Calculations on the reaction AlF* → Al* + F* on W(110) with r2SCAN+rVV10//rev-vdW-DF2 (remark: the same calculation in rev-vdW-DF2 missed its lab check) yield an activation energy from the adsorbed reactant of 1.22 eV and a TS energy vs. gas-phase reactant of -1.99 eV.

Calculations on bond cleavage in Mo(NH)Br3* yielding Mo(NH)Br2* and Br* on the Mo/N-terminated (001) facet of β-phase Mo2N with rev-vdW-DF2 (remark: this method missed its lab check; the program warned about an electronic state) yield an activation energy from the adsorbed reactant of 0.25 eV.

With rev-vdW-DF2, we obtain for the reaction HN(CH3)2* → CH3NHCH2* + H* on Mo(110) (remark: this method missed its lab check) an activation energy from the adsorbed reactant of 0.61 eV and a TS energy vs. gas-phase reactant of -0.70 eV.

Calculations on the reaction SiCl2CH3* → SiClCH3* + Cl* on Si-terminated hexagonal MoSi2(10-11) with RPBE//rev-vdW-DF2 yield an activation energy from the adsorbed reactant of 0.51 eV.